Calculated properties

Formula  Case  Theory  Remark  Result
reaction TiCpCl3* + SiCl3* → TiCpCl2* + SiCl4* on Si-terminated C49-TiSi2(021) (axes a < c < b)  -  r²SCAN+rVV10//rev-vdW-DF2  this method puts whole depositions too far uphill; an adsorbed state has a lower form, perhaps behind a barrier; the surface itself rearranges  reaction energy (each species adsorbed separately) -0.55 eV
transformation of surface-bound Ta(CH3O)5(NH3) into surface-bound Ta(CH3OH)(CH3O)4(NH2) on the nitrogen-terminated (10-11) face of epsilon-TaN  -  optB88-vdW//rev-vdW-DF2  this method puts whole depositions too far uphill  reaction energy (each species adsorbed separately) 0.59 eV
the reaction CH2CH* → CH2* + CH* on Rh(100)  -  RPBE//rev-vdW-DF2  not checked against measurements  reaction energy (each species adsorbed separately) -0.30 eV
α-cristobalite SiO2(101) with 4.9 single silanols per nm²  reaction O-H* + O-AlMe2* → (O)2AlMe* + CH4 (later ligand exchange; following O-H* + AlMe3 → O-AlMe2* + CH4; the grafted Al is bonded to one O and one OH of the surface), 1.63 nm² cell  HSE06-D3(BJ)//r²SCAN+rVV10 with a CCSD(T) cluster correction  not checked against measurements  reaction energy (to the separated products) -0.73 eV; reaction energy (to the adsorbed products, before desorption) -0.91 eV; desorption energy of the gaseous product 0.18 eV
bare α-Al2O3(1-102)  etch step *OH + *OH → *O + H2O(g) (H2O forming from OH and a neighbouring OH; once the site has reacted with 2 HCl), 1.22 nm² cell  r²SCAN+rVV10  not checked against measurements; other bonds change too; the initial surface may have a lower form  reaction energy (to the separated products, at the best site found) 2.90 eV
SiH3Cl* dissociation to SiH3* + Cl* on the (112) face of Si-terminated tetragonal MoSi2 carrying 2.4 (CH3)3CN per nm²  supercell area of 1.65 nm²  optB88-vdW//rev-vdW-DF2  not checked against measurements  reaction energy (each species adsorbed separately) -0.82 eV
clean Ge(001)-(2×1) apart from the reaction site  reaction Br* + H* → HBr(g) (recombinative desorption) at facing atoms of two dimer rows (Ge-Br and Ge-H), 2.56 nm² supercell  rev-vdW-DF2//r²SCAN+rVV10  not checked against measurements  reaction energy (to the separated products) 1.51 eV
the reaction SiH2I2* → SiHI2* + H* on Si-terminated CoSi2(111) precovered with 1.3 iPr-amd per nm²  1.49 nm² cell, iPr-amd: N,N'-diisopropylacetamidinate  optB88-vdW//rev-vdW-DF2  not checked against measurements  reaction energy (each species adsorbed separately) -0.82 eV
the reaction cod* → cyclo[CCH2CH2CHCHCH2CH2CH]* + H* on Ir(100)  cod: 1,5-cyclooctadiene  RPBE//rev-vdW-DF2  not checked against measurements  reaction energy (each species adsorbed separately) -0.06 eV
fluorinated wurtzite ZnO(10-10), with 11.9 F per nm²  ligand transfer F* + SiHCl3 → Cl* + SiHFCl2, which hands Cl to a top Zn atom (originally bonded to 4 F and 1 O), 1.34 nm² cell  r²SCAN+rVV10  not checked against measurements; the by-product is still bonded; the surface is metastable, as it has a lower form  reaction energy (from the separated reactants to the adsorbed products, before desorption) -0.37 eV
LaF3(0001) facet  ligand transfer F* + Al(CH3)3 → CH3* + AlF(CH3)2, which hands CH3 to a top La atom (originally bonded to 9 F; already with 2 CH3 in place of as many F), 1.33 nm² supercell  HSE06-D3(BJ)//r²SCAN+rVV10  not checked against measurements; the ligand ends on another atom  reaction energy (from the separated reactants to the separated products) 0.83 eV; desorption energy of the gaseous product 1.22 eV
fluorinated β-Ga2O3(010), with 11.6 F per nm²  ligand transfer F* + Zn(CH3)2 → CH3* + ZnF(CH3), which hands CH3 to a top Ga atom (originally bonded to 3 F and 2 O), 1.37 nm² cell  HSE06-D3(BJ)//r²SCAN+rVV10  not checked against measurements; the surface is metastable, as it has a lower form  reaction energy (from the separated reactants to the adsorbed products, before desorption) -1.73 eV; reaction energy (from the separated reactants to the separated products, in the surface's lowest form found) -0.38 eV
BH3* → BH2* + H* on Ru(0001) already carrying 11.8 × 10¹⁴ O adatoms/cm²  supercell area of 1.02 nm²  optB88-vdW//rev-vdW-DF2  not checked against measurements  reaction energy (each species adsorbed separately) -0.02 eV
a-Y2Si2O7  reaction Y-O + NH3 → Y-NH2 + H-O of one molecule with one Y-O bond, lowest among the bonds of this kind examined  r²SCAN+rVV10  this method missed its lab check on reaction energies; a learned potential made the glass; the search is unsure in glasses with a metal; the attacked bond doesn't fully break  reaction energy (from the free gas and the empty glass, negative if favourable) -0.60 eV
Cl loss from SiBrCl3* to give SiBrCl2* and Cl* on the Si-terminated (210) facet of HfSi (axis convention b < c < a)  -  RPBE//rev-vdW-DF2  not checked against measurements  reaction energy (each species adsorbed separately) -1.89 eV
amorphous InGaZnO4  reaction Zn-O + CH3OH → Zn-OCH3 + H-O of one molecule with one Zn-O bond, at one 2.05 Å bond picked for a low transition state, with the attacked Zn bonded to 4 O, and the leaving O to 2 Ga and 2 Zn at angles of 99°, 113° and 126° to the bond  rev-vdW-DF2 on r²SCAN+rVV10 geometries  the same calculation in r2SCAN+rVV10 missed its lab check on reaction energies; a learned potential made the glass; other bonds change too; the search is unsure in glasses with a metal; the molecule falls apart with no barrier  reaction energy (from the free gas and the empty glass, negative if favourable) 0.92 eV
the reaction Si2H6* → 2 SiH3* on Mo(321) precovered with 3.6 N(CH3)2 per nm²  1.11 nm² cell  r²SCAN+rVV10//rev-vdW-DF2  not checked against measurements; an adsorbed state may be short-lived; only a state on top of the layer, and a chemisorbed one may have been missed; it may split as it lands  reaction energy (each species adsorbed separately) -3.69 eV
Al(CH3CH(CH2)CH3)2* + NiCl2* → Al(CH3CH(CH2)CH3)2Cl* + NiCl* on the Al-terminated Ni2Al3(10-11) surface  -  r²SCAN+rVV10//rev-vdW-DF2  this method puts whole depositions too far uphill  reaction energy (each species adsorbed separately) 0.11 eV
NH-terminated TiN(111) with NH at every N site of the next layer  reaction N-H* + SiH2(NEt2)2 → N-SiH2(NEt2)* + HNEt2 (first ligand exchange), 0.93 nm² supercell  rev-vdW-DF2//r²SCAN+rVV10  not checked against measurements; the by-product is still bonded  reaction energy (from the separated reactants to the adsorbed products, before desorption) 0.09 eV; desorption energy of the gaseous product 0.36 eV
otherwise adsorbate-free GaN(10-10) surface  reaction H2O(g) + H* → OH* + H2(g) (exchange with a surface group; the molecule's H atom bonds to the surface group's H atom, and the rest of the molecule stays on the surface) at a surface Ga atom, 1.32 nm² supercell  r²SCAN+rVV10  not checked against measurements  reaction energy (from the separated reactants to the separated products) -0.57 eV
reaction Al(acac)(CH3)* → Al(CH3)* + acac* on Al/Cu-terminated η2-CuAl(001) (axes b < c < a)  acac: acetylacetonate  optB88-vdW//rev-vdW-DF2  this method puts whole depositions too far uphill  reaction energy (each species adsorbed separately) 1.28 eV
the reaction CHCN* → CHC* + N* on Al/Cu-terminated θ-CuAl2(101)  -  rev-vdW-DF2  not checked against measurements; the surface itself rearranges  reaction energy (each species adsorbed separately) -0.03 eV
the reaction SiH3Cl* → SiH3* + Cl* on Co/Si-terminated CoSi(100) precovered with 8.5 Cl per nm²  1.17 nm² cell  RPBE//rev-vdW-DF2  not checked against measurements; the surface itself rearranges; an adsorbed state may be short-lived; the layer rearranges into a higher form than its reference, and a lower one may exist  reaction energy (each species adsorbed separately) 2.58 eV
a-Si3N4 (4.3 F nm⁻², 4.3 NH nm⁻²)  etch step (*N)2(*NH)SiF + HF(g) → (*N)2SiF2···*NH2 (HF adding across the Si-N back bond (to *NH)), reacting Si with initial Si–F 1.59 Å and Si–N 1.69, 1.80 and 1.84 Å, 1.16 nm² supercell  rev-vdW-DF2//r²SCAN+rVV10  not checked against measurements; its edge-sharing tetrahedra may be unusually reactive; one patch of a glass that a learned potential made; one site of one small amorphous model; other bonds change too; the surface is metastable, as it has a lower form  reaction energy (from the separated reactants to the product) -2.67 eV